| Crystal | Space group | System | Functional | Remark | Result |
|---|---|---|---|---|---|
| tetragonal TlGaSeTe | P4mm | external pressure of 4 GPa | LDA | - | DOS near E_F (about ±0.2 eV) 0.413 states/eV per atom; average Fermi velocity 7.897 10⁵ m/s |
| monoclinic WP2 (tungsten diphosphide) | C2/m | - | PBE | - | DOS near E_F (about ±0.2 eV) 0.310 states/eV per atom |
| rhombohedral Sb2CS | R3m | - | LDA | - | DOS near E_F (about ±0.2 eV) 0.289 states/eV per atom; average Fermi velocity 7.612 10⁵ m/s |
| tetragonal FeNi2Ge | P4/mmm | +2% (001) biaxial strain | PBE | not the ground state | DOS near E_F (about ±0.2 eV) 0.842 states/eV per atom; average Fermi velocity 2.166 10⁵ m/s; electron spin polarization in an energy window around E_F -50.30 %; largest on-site spin moment 2.281 Bohr magnetons; strain energy 7.196 meV per atom; average of the two in-plane principal stresses (tension taken as positive) 4.733 GPa |
| rhombohedral HfTaC2 | R-3m | - | PBE | - | DOS near E_F (about ±0.2 eV) 0.276 states/eV per atom; average Fermi velocity 7.530 10⁵ m/s |
| HfTi3Si4 | Pm | -2% biaxial strain in the (001) plane | PBEsol | - | DOS near E_F (about ±0.2 eV) 0.299 states/eV per atom; strain energy 11.35 meV per atom; average of the two in-plane principal stresses (tension taken as positive) -6.059 GPa |
| monoclinic WMoP3As | Cm | - | LDA | - | DOS near E_F (about ±0.2 eV) 0.181 states/eV per atom |
| C49 titanium disilicide | - | +1.5% (001) biaxial strain | TPSS | doubtful: the average over energy may be far from the value at the Fermi level itself, and can even change the other way | DOS near E_F (about ±0.2 eV) 0.270 states/eV per atom |
| rhombohedral AgAuTcCl6 | R3 | - | optB88-vdW | - | DOS near E_F (about ±0.2 eV) 1.035 states/eV per atom |
| hexagonal LaPt5 | P6/mmm | strained +5.4% in shear between [1-100] and [11-20] | PBE+SOC | doubtful | DOS near E_F (about ±0.2 eV) 0.712 states/eV per atom |
| TaNbC2 | P-6m2 | at 10 GPa | PBEsol | - | DOS near E_F (about ±0.2 eV) 0.425 states/eV per atom; average Fermi velocity 6.187 10⁵ m/s |
| rock-salt LaTe | Fm-3m | - | SCAN | - | DOS near E_F (about ±0.2 eV) 0.663 states/eV per atom; average Fermi velocity 6.819 10⁵ m/s |
| tetragonal AgCu2Sn | P4/mmm | - | PBE | - | DOS near E_F (about ±0.2 eV) 0.306 states/eV per atom; average Fermi velocity 10.81 10⁵ m/s; Voigt–Reuss–Hill shear modulus 23.24 GPa; Young's modulus (Voigt–Reuss–Hill average) 64.54 GPa; Poisson's ratio from the Hill-averaged bulk and shear moduli 0.389; speed of sound (longitudinal, polycrystalline) 3.759 km s⁻¹ |
| 1T-niobium diselenide | - | - | rVV10 | - | DOS near E_F (about ±0.2 eV) 0.643 states/eV per atom; average Fermi velocity 4.313 10⁵ m/s |
| monoclinic Ta3W2C5 | C2/m | -4.5% (001) biaxial strain | PBE | - | DOS near E_F (about ±0.2 eV) 0.357 states/eV per atom |
| cubic perovskite lanthanum titanium trioxide | - | +1.2% (001) biaxial strain | optB88-vdW | - | DOS near E_F (about ±0.2 eV) 0.442 states/eV per atom; strain energy 3.202 meV per atom; average of the two in-plane principal stresses (tension taken as positive) 3.848 GPa |
| FeCoNi | P3m1 | +1.2% shear strain between [0001] and [1-100] | PBE | - | DOS near E_F (about ±0.2 eV) 1.236 states/eV per atom; average Fermi velocity 2.424 10⁵ m/s; electron spin polarization in an energy window around E_F -72.54 %; largest on-site spin moment 2.497 Bohr magnetons; strain energy 0.118 meV per atom; tangential stress 0.268 GPa |
| orthorhombic RhCo3 | Cmmm | - | PBEsol | - | DOS near E_F (about ±0.2 eV) 1.324 states/eV per atom; electron spin polarization in an energy window around E_F -57.13 %; largest on-site spin moment 1.902 Bohr magnetons |
| antifluorite Be2Si | - | +0.5% (001) biaxial strain | r²SCAN | - | DOS near E_F (about ±0.2 eV) 0.121 states/eV per atom; strain energy 0.226 meV per atom; average of the two in-plane principal stresses (tension taken as positive) 0.668 GPa |
| MnP-type NiSi | Pnma | +1% biaxial strain in the (001) plane | r²SCAN | - | DOS near E_F (about ±0.2 eV) 0.236 states/eV per atom; strain energy 2.595 meV per atom; average of the two in-plane principal stresses (tension taken as positive) 3.377 GPa |
| monoclinic Sn7Si | Cm | - | LAK | doubtful | DOS near E_F (about ±0.2 eV) 0.025 states/eV per atom |
| monoclinic Sc2Bi2As3Cl3 | C2/m | - | PBE+D3(BJ) | - | DOS near E_F (about ±0.2 eV) 0.141 states/eV per atom |
| Nb2CN | P4/mmm | - | LAK | - | DOS near E_F (about ±0.2 eV) 0.456 states/eV per atom; average Fermi velocity 7.705 10⁵ m/s |
| AgGaSSe | - | sheet | PW91 | - | DOS near E_F (about ±0.2 eV) 0.745 states/eV per atom |